Q: What does PBEsol+D3(BJ) give for the Va_Si⁰ defect (site 2 of 5) in 15R-silicon carbide (R3m, no. 160) (70-atom cell, Si-rich) (remark: doubtful: it includes the strain energy of another functional's geometry)?
A: The formation energy E_f is 8.45 eV.